First-principles data

With r²SCAN, we obtain for CrFe3 [Fm-3m] an average net Bader charge per Cr atom of 0.48 e and an average net Bader charge per Fe atom of -0.16 e.